Computed values

compound & space group & system & theory & remark & surface energy [J/m²] \\
\hline
Sr2Ti2Bi2OF2 & I4/mmm, tetragonal & (100) surface, t_film = 6.1 Å & GGA-PBEsol & - & 0.94 \\
CsRbO2Cl & Cm, monoclinic & (010) surface, t_film = 7.3 Å & DFT-LDA & doubtful: it includes the strain energy of another functional's geometry & 0.23 \\
SrGaSb & Pnma, orthorhombic & (110) surface, t_film = 8.3 Å & r²SCAN & - & 0.62 \\
AgInSe2 & Pna21, orthorhombic & (010) surface, t_film = 17.1 Å & MACE-MPA-0 (machine-learned potential) & - & 0.26 \\
InGaBSb3 & Imm2, orthorhombic & (100) surface, t_film = 4.1 Å & GGA-PBEsol & - & 0.45 \\
TaZn3 & P63/mmc, hexagonal & (0001) surface, t_film = 15.5 Å & HSE & doubtful: it includes the strain energy of another functional's geometry & 1.84 \\
Nb5V & C2/m, monoclinic & (010) surface, t_film = 6.8 Å & PET-MAD-S 1.6 (machine-learned potential) & - & 2.19 \\
MgZn2Al2 & I4/mmm, tetragonal & (100) surface, t_film = 9.7 Å & PET-MAD-S 1.6 (machine-learned potential) & - & 1.11 \\